First-principles data

Within SevenNet-l3i5 (machine-learned potential), orthorhombic YCo2Ni2B in C222, No. 21 is found to have a transverse speed of sound in a polycrystal of 2.693 km/s and an elastic Debye temperature of 389.6 K. Cd4Te3Se in P-43m was studied in optB88-vdW, where its transverse speed of sound in a polycrystal equals 1.525 km/s and its elastic Debye temperature equals 156.4 K. W3SiGe5 in Fmm2 was studied in SevenNet-l3i5 (machine-learned potential), where its transverse speed of sound in a polycrystal equals 2.707 km/s and its elastic Debye temperature equals 364.0 K. Within MACE-MPA-0+D3(BJ) (machine-learned potential), triclinic AlIn5WO12 in P1, No. 1 is found to have a transverse speed of sound in a polycrystal of 2.945 km/s and an elastic Debye temperature of 428.3 K. Within SevenNet-0 (machine-learned potential), triclinic SnSi2GeO8 in P-1, No. 2 is found to have a transverse speed of sound in a polycrystal of 4.874 km/s and an elastic Debye temperature of 761.9 K. Within PET-OMAD-S (machine-learned potential), monoclinic NaLiGe2Si2N6 in Cm, No. 8 is found to have a transverse speed of sound in a polycrystal of 4.827 km/s and an elastic Debye temperature of 715.5 K. Within SevenNet-l3i5 (machine-learned potential), orthorhombic HfTiV2O8 in Immm, No. 71 is found to have a transverse speed of sound in a polycrystal of 3.953 km/s and an elastic Debye temperature of 593.1 K. Within MACE-MPA-0 (machine-learned potential), orthorhombic NaLi3Cu4O4 in Imm2, No. 44 is found to have a transverse speed of sound in a polycrystal of 2.693 km/s and an elastic Debye temperature of 379.7 K. monoclinic TaNb5C2N4 in Cm, No. 8 was studied in PET-OMat-S (machine-learned potential), where its transverse speed of sound in a polycrystal equals 4.261 km/s and its elastic Debye temperature equals 618.3 K. Within rigid-ion Morse (force field), monoclinic Ba3SrZr4O12 in Pm, No. 6 (remark: doubtful) is found to have a transverse speed of sound in a polycrystal of 4.150 km/s and an elastic Debye temperature of 561.0 K. Within PET-OMat-S (machine-learned potential), orthorhombic Ba4AlFeNb2O12 in Amm2, No. 38 (remark: doubtful) is found to have a transverse speed of sound in a polycrystal of 3.761 km/s and an elastic Debye temperature of 519.1 K. Y3ScIn4Al4N12 in P3m1 was studied in DFT-PBEsol, where its transverse speed of sound in a polycrystal equals 3.925 km/s and its elastic Debye temperature equals 577.4 K. monoclinic In2AlGaP4 in Cm, No. 8 was studied in PET-MAD-S 1.6 (machine-learned potential), where its transverse speed of sound in a polycrystal equals 3.078 km/s and its elastic Debye temperature equals 359.2 K. TaWMoAsP2 in Cm was studied in SevenNet-l3i5 (machine-learned potential), where its transverse speed of sound in a polycrystal equals 2.633 km/s and its elastic Debye temperature equals 350.5 K. Within DFT-PBE, orthorhombic Al4PAs3 in Pmm2, No. 25 is found to have a transverse speed of sound in a polycrystal of 3.549 km/s and an elastic Debye temperature of 413.7 K. Within DFT-PBEsol, cubic Zn3CdO4 in Pm-3m, No. 221 is found to have a transverse speed of sound in a polycrystal of 2.893 km/s and an elastic Debye temperature of 438.5 K. Within PET-OMAD-S+D3(BJ) (machine-learned potential), triclinic SiGe3S4Se4 in P1, No. 1 is found to have a transverse speed of sound in a polycrystal of 2.052 km/s and an elastic Debye temperature of 239.2 K. Within DFT-PBE, orthorhombic CoNiGeSi in Pmm2, No. 25 is found to have a transverse speed of sound in a polycrystal of 2.582 km/s and an elastic Debye temperature of 375.5 K. Within PET-MAD-S 1.6 (machine-learned potential), monoclinic ScGa2Al3N6 in Cm, No. 8 is found to have a transverse speed of sound in a polycrystal of 4.837 km/s and an elastic Debye temperature of 712.8 K. Within MACE-MPA-0 (machine-learned potential), rhombohedral Ti3InO6 in R3, No. 146 is found to have a transverse speed of sound in a polycrystal of 3.235 km/s and an elastic Debye temperature of 482.7 K. Within MACE-MPA-0 (machine-learned potential), Co10Ag3Pd in Pm is found to have a transverse speed of sound in a polycrystal of 2.739 km/s and an elastic Debye temperature of 388.2 K. orthorhombic Ta2VMn3Sn2 in Amm2, No. 38 was studied in PET-OMat-S (machine-learned potential), where its transverse speed of sound in a polycrystal equals 1.934 km/s and its elastic Debye temperature equals 253.8 K. triclinic Ba3B6SnGeO16 in P1, No. 1 was studied in MACE-MPA-0 (machine-learned potential), where its transverse speed of sound in a polycrystal equals 2.579 km/s and its elastic Debye temperature equals 367.1 K. cubic MgZnRh4O8 in F-43m, No. 216 was studied in DFT-PBE, where its transverse speed of sound in a polycrystal equals 2.928 km/s, its elastic Debye temperature equals 435.2 K and its hole mass (harmonic mean over directions) equals 2.547 m_e. Within MACE-MPA-0 (machine-learned potential), orthorhombic Co4HfZrSi3Ge in Amm2, No. 38 is found to have a transverse speed of sound in a polycrystal of 3.381 km/s and an elastic Debye temperature of 468.1 K. Cd2MgZnS3Te in Pm was studied in PET-MAD-S 1.6 (machine-learned potential), where its transverse speed of sound in a polycrystal equals 2.004 km/s and its elastic Debye temperature equals 228.3 K. Within DFT-PBE, Cd3ZnSe2Te2 in Cm is found to have a transverse speed of sound in a polycrystal of 1.700 km/s and an elastic Debye temperature of 180.5 K. Within DFT-PBEsol, tetragonal Na2BrCl in P4/mmm, No. 123 is found to have a transverse speed of sound in a polycrystal of 2.209 km/s and an elastic Debye temperature of 253.6 K. trigonal Li18Si5Ge3 in P3m1, No. 156 was studied in PET-OMat-S (machine-learned potential), where its transverse speed of sound in a polycrystal equals 3.712 km/s and its elastic Debye temperature equals 493.1 K. Within PET-OMat-S (machine-learned potential), monoclinic HfZr2Sn3N8 in C2/m, No. 12 is found to have a transverse speed of sound in a polycrystal of 3.565 km/s and an elastic Debye temperature of 494.0 K. Within PET-OMat-S (machine-learned potential), cubic Ti8Mn4Be3Os in Pm-3m, No. 221 is found to have a transverse speed of sound in a polycrystal of 3.190 km/s and an elastic Debye temperature of 448.4 K. Within MACE-MPA-0 (machine-learned potential), Zr4O4Te3S in R3 is found to have a transverse speed of sound in a polycrystal of 2.189 km/s and an elastic Debye temperature of 283.9 K.